Calculations on the (10$\bar{1}$1) facet of trigonal CoNi [P$\bar{3}$m1] (4.1 Å film) with PBEsol yield a mean distance to the nearest neighbour of 2.313 Å, a distance between the film's outermost nuclei of 3.643 Å and a shortest distance between two atoms of 2.289 Å.
With HSE06, we obtain for the (11$\bar{2}$0) facet of rhombohedral Pb$_3$SnS$_3$Se [R3m] (10.4 Å film) a mean distance to the nearest neighbour of 2.669 Å, a distance between the film's outermost nuclei of 8.557 Å and a shortest distance between two atoms of 2.427 Å.
With PBEsol, we obtain for a thin (101)-oriented layer of Zr$_2$Ge (about 10 Å thick, with Si for the outermost Ge) a mean distance to the nearest neighbour of 2.749 Å, a height between the outermost atoms of 8.771 Å and a distance from a replaced site to the nearest atom of the rest of the film of 2.654 Å.
With HSE06, we obtain for the (100) facet of orthorhombic Ba$_2$MgP$_2$ [Cmc2$_1$] (8.9 Å film) a mean distance to the nearest neighbour of 2.763 Å, a distance between the film's outermost nuclei of 7.074 Å and a shortest distance between two atoms of 2.489 Å.
Calculations on the (100) facet of tetragonal Ir$_3$CuZn$_4$ [I4/mmm] (6.3 Å film) with r²SCAN yield a mean distance to the nearest neighbour of 2.543 Å, a distance between the film's outermost nuclei of 4.555 Å and a shortest distance between two atoms of 2.473 Å.
With HSE06, we obtain for the (11-20) surface of Li2TlAsI6 [R-3] (10.8 Å film) a mean distance to the nearest neighbour of 2.849 Å, a distance between the film's outermost nuclei of 10.19 Å and a shortest distance between two atoms of 2.627 Å.
With r²SCAN, we obtain for the (110) facet of tetragonal ordered TiTa$_{0.5}$Nb$_{0.5}$C$_2$ [P4mm] (8.8 Å film) a mean distance to the nearest neighbour of 2.107 Å, a distance between the film's outermost nuclei of 6.724 Å and a shortest distance between two atoms of 2.043 Å.
With r²SCAN, we obtain for the (010) surface of GeO2 [Cc] (4.5 Å film) a mean distance to the nearest neighbour of 1.743 Å, a distance between the film's outermost nuclei of 2.554 Å and a shortest distance between two atoms of 1.714 Å.
Calculations on the (010) facet of orthorhombic Au$_2$CuSn$_3$ [Cmcm] (11.2 Å film) with r²SCAN yield a mean distance to the nearest neighbour of 2.741 Å, a distance between the film's outermost nuclei of 9.570 Å and a shortest distance between two atoms of 2.716 Å.
With PBEsol, we obtain for the (100) facet of stannite-type Cu$_2$HgSiTe$_4$ (9.1 Å film) a mean distance to the nearest neighbour of 2.615 Å, a distance between the film's outermost nuclei of 9.179 Å and a shortest distance between two atoms of 2.489 Å.
With PBEsol, we obtain for a thin (11$\bar{2}$0)-oriented layer of SrCu$_3$ (about 10 Å thick, with Ag for the outermost Cu) a mean distance to the nearest neighbour of 2.628 Å, a height between the outermost atoms of 8.710 Å and a distance from a replaced site to the nearest atom of the rest of the film of 2.565 Å.
Calculations on the (100) facet of tetragonal MnAl$_3$ [P4$_2$/mnm] (9.3 Å film) with r²SCAN (remark: doubtful) yield a mean distance to the nearest neighbour of 2.425 Å, a distance between the film's outermost nuclei of 8.261 Å and a shortest distance between two atoms of 2.362 Å.